Calculated properties

crystal & space group & functional & result \\
\hline
ZnHfN$_2$ & No. 156 & HSE06 hybrid DFT & stiffness matrix element C33 386.6 GPa; stiffness matrix element C44 59.50 GPa; Poisson's ratio (Voigt–Reuss–Hill average) 0.293; longitudinal wave speed c$_L$ in a polycrystal 5.921 km s⁻¹; aggregate shear-wave velocity V$_S$ 3.205 km s⁻¹; Θ$_D$ (elastic) 463.8 K \\
Sr4In6O12S & I-43m & DD-RSH-CAM & computed band gap 4.03 eV \\